With r2SCAN, we obtain for a (115)-oriented surface of AgGa2Hf7 (P4/mmm) an E_surf of 1.81 J/m².
Calculations on a (010)-oriented surface of BaBiLaO6Zn (Pc) with r2SCAN yield an E_surf of 1.02 J/m².
With r2SCAN, we obtain for a (101)-oriented surface of Ge4PtRh (P4/mmm) an E_surf of 0.72 J/m².
Calculations on a (120)-oriented surface of GaSi3Ta5 (Pnma) with r2SCAN yield an E_surf of 2.21 J/m².
With r2SCAN, we obtain for a (331)-oriented surface of AlCoMnTa (F-43m) (treated as non-magnetic) (remark: may be polar) an E_surf of 3.33 J/m².
With r2SCAN, we obtain for the (10-13) surface of NiCuGe (P63/mmc) (no spin) an E_surf of 1.11 J/m².
With r2SCAN+rVV10, we obtain for a (100)-oriented surface of BBiHf5O24Si5 (Imm2) an E_surf of 1.28 J/m².
With r2SCAN, we obtain for a (001)-oriented surface of alpha-strontium pyrovanadate (P-1) an E_surf of 0.48 J/m².